Simulation summary

crystal  space group  case  method  WF [eV]  observed
BaZnSn (11-20)  P63/mmc  film thickness 7.0 Å  DFT-PBEsol  3.46  -
MnFeB3 (001)  Cmcm  film thickness 5.9 Å  DFT-PBEsol  5.53  -
MoRu2  -  (0001)-oriented film, thickness of about 13 Å, with substitution of the outermost Ru by Co  WC  4.13  -
tantalum diboride (TaB2)  I41/amd  (100)-oriented surface, film thickness 9.5 Å  N12  4.81  TaB2 (P6/mmm): work function = 4.06 eV (extrapolated to 0 K from linear high-temperature dependence)
CoAu2Zn5 (100)  I4/mmm  film thickness 5.9 Å  DFT (r2SCAN)  4.59  -
Zr3Ti3GeSi2 (10-10)  P-62m  film thickness 12.2 Å  DFT-PBEsol  3.70  -
HfPd2Ag (110)  P4/mmm  film thickness 9.6 Å  DFT (LDA)  4.50  -
HfTa4Nb5 (101)  P4/mmm  film thickness 12.9 Å  DFT (r2SCAN)  3.71  -
WPt3Ni  -  (010)-oriented film, thickness ≈ 14 Å, indices referred to the ordered cell, Ir substituted for the outermost Pt  DFT-PBEsol  5.13  -
Ti2CuH2 (100)  I4/mmm  film thickness 9.3 Å  r2SCAN+rVV10  3.93  -
ScPd2Sn  -  (10-10) film, about 12 Å thick (on the ordered crystal's own axes)  hybrid DFT (HSE06)  3.77  -
Ti5VRh6 (001)  Immm  film thickness 12.1 Å  hybrid DFT (HSE06)  4.31  -